Computed values

An O atom (bonded to 1 In, 1 Ga and 1 Zn; 2.55 Å from the defect) at an O vacancy holding one H (charge -1; as H on metal; the missing O was bonded to 1 In and 2 Zn; nearest metals Zn at 1.9 Å, In at 2.2 Å, Zn at 2.4 Å, Ga at 3.0 Å and Zn at 3.5 Å) in amorphous InGaZnO4 was studied in r2SCAN (remark: such values missed their lab check; a learned potential made the glass; metals trap two of the electrons, and in HSE06 such forms are almost never as stable as charge +1), where its C_Q (e²qQ/h) of ¹⁷O equals 5.65 MHz and its asymmetry ηQ of the quadrupole coupling tensor equals 0.76.
Within r2SCAN+rVV10, a free-standing wurtzite (P6_3mc) GaN(0001) slab with 3 cation layers (2×2 surface unit cell, area 35 Å², 3 F⁻ added to the positively charged face and an equal number of H⁺ to the negatively charged face) (remark: not checked against measurements) is found to have an average M–F_2c bond length on the positive polar face of 2.09 Å, a mean QTAIM charge of F with 2 nearest-neighbour cations at the polarisation's positive face of -0.77 e, an average M–N_4c bond length on the positive polar face of 1.95 Å and a mean QTAIM charge of N with 4 nearest-neighbour cations at the polarisation's positive face of -1.58 e.
the C + Ir system (two neutral atoms in free space) (lowest-energy state found, separate α and β spatial orbitals) was studied in scalar-relativistic r2SCAN, where its expectation value of the total spin-squared operator S² at r = 0.2 Å equals 0.76, its expectation value of the total spin-squared operator S² at r = 0.25 Å equals 0.76, its expectation value of the total spin-squared operator S² at r = 0.3 Å equals 0.76, its expectation value of the total spin-squared operator S² at r = 0.35 Å equals 0.76, its expectation value of the total spin-squared operator S² at r = 0.4 Å equals 0.76 and its expectation value of the total spin-squared operator S² at r = 0.45 Å equals 0.76.
the 180° DW on (100) in o-HfO2 (Pca21) (tetragonal motif preserved, 0.5 u.c. polar-layer shift, strains εaa = -3% and εbb = 0% transverse to the polarization) was studied in r2SCAN+rVV10 (remark: not checked against measurements), where its ΔP across the domain wall with O confined to its cation tetrahedron equals 116.4 μC cm⁻² and its expansion perpendicular to the domain wall equals -1 pm.